Calculated properties

[r²SCAN+rVV10] bare Co(0001), Mo atom (in C5MoO5; bonded to 5 C, and to 3 Co of the surface) of the adsorbed product of the step Mo(CO)6 → Mo(CO)5* + CO*, coverage 1.19 per nm² (remark: the product may have lower forms): shortest bond length Mo-C = 1.99 Å, longest bond length Mo-C = 2.14 Å, shortest bond length Mo-Co (to the surface) = 2.54 Å, longest bond length Mo-Co (to the surface) = 3.07 Å, height above the adsorbate-free surface's top heavy atom = 2.3 Å